compound & system & theory & remark & log10 of the first-order rate constant for molecular desorption in s⁻¹ at 150 °C & log10 of the first-order rate constant for molecular desorption in s⁻¹ at 250 °C \\
\hline
a-SiO2 with a surface OH coverage of 4.1 per nm² & bis(1-dimethylamino-2-propoxo)copper adsorbed on a full inhibitor layer of (dimethylamino)trimethylsilane (bound by SiMe3(NMe2) + H* → SiC3H9* + C2H7N; 2.8 per nm²), supercell area of 1.45 nm² & transition-state theory on HSE06-D3(BJ)//r2SCAN+rVV10 & not checked against measurements; crowded by its periodic images; one patch of a glass that a learned potential made; the slab has a lower form; with estimated vibrations & 11.3 & 12.8 \\